We ran DD-r2SCANH with spin-orbit coupling on BaGa4O7 (C2/c, no. 15) and found that its theoretical E_gap is 5.9 eV. When Ge2IrY (Immm, no. 71) is calculated with DFT (r2SCAN), the formation energy per atom is -0.9 eV atom⁻¹. When Cd3P3Pr (P6_3/mmc, no. 194) is calculated with r2SCAN+rVV10, the density is 5.69 g/cm3 and the energy above the convex hull of competing phases is -22 meV/atom. We ran DFT (r2SCAN) on BiO6RuTi (P312, no. 149) and found that its density is 6.63 g/cm3, its energy above the convex hull of competing phases is -3 meV/atom and its atomization energy per atom is 5.27 eV atom⁻¹. When BaPdSb2 (P4/nmm) is calculated with r2SCAN+rVV10, the theoretical E_gap is 0.0 eV. We ran DFT (r2SCAN) on the (103) tetragonal BCr2 surface (without spin polarization) and found that its workfunction is 4.5 eV. In the lab, BCr2 (phase not stated) shows a work function of 2.58 eV (298 K). We ran DFT (r2SCAN) on Hf5MnSb2 (I4/mcm) and found that its average volume per atom is 21 Å^3/atom. We ran DFT (r2SCAN) on F6NpTl2 (Cmcm, no. 63) and found that its percentage of total facet area from the dominant form in the equilibrium morphology is 45 %, its Wulff-shape surface energy Σγ_hkl A_hkl/ΣA_hkl is 0.231 J m⁻², its 5 nm particle formation energy is -3.077 eV atom⁻¹ and its equilibrium morphology sphericity is 0.92. We ran r2SCAN+U on NaVSi2O6 (C2/c) and found that its magnetization M is 0.0 μ_B/atom. When the (101) surface of AgCu7P8N16 (I-4) is calculated with DFT (r2SCAN) (remark: may be polar), the specific surface energy is 1.6 J m⁻². We ran DFT (r2SCAN) on Co4Fe (I4/m, no. 87) and found that its surface energy γ of the lowest-energy face in its most stable termination is 2.43 J m⁻² and its work function ϕ of the energetically favoured termination of the easiest-to-form crystal face is 4.85 eV. When As5Ga18NO42 (P1, no. 1) is calculated with HSEsol, the theoretical E_gap is 4.2 eV. We ran DFT (r2SCAN) on Pt at infinite dilution in B6Nb5 (Cmmm, no. 65) and found that its dissolution energy of platinum is 1.42 eV, its dissolution energy of platinum at saturation is 2.10 eV and its relaxation volume of the Pt solute is -1.4 Å^3. We ran an optimally tuned hybrid with spin-orbit coupling on AgBO2 (Cc) and found that its theoretical E_gap is 4.4 eV. When Nb6O21Sr7 (R-3, no. 148) is calculated with DFT (PBEsol), the shear modulus G is 72 GPa and the modulus of elasticity is 185 GPa. When the (1-10) Hf3O8Sn surface (P1, no. 1) (against: InP) is calculated with HSE06, as a correction to r2SCAN (remark: from the mean of two faces 0.4 eV apart; a learned potential puts a cut that couldn't be used 0.28 J/m² lower), the HSE06 depth of the valence band maximum below the vacuum level is 7.15 eV and the electron affinity χ calculated with HSE06 is 1.81 eV.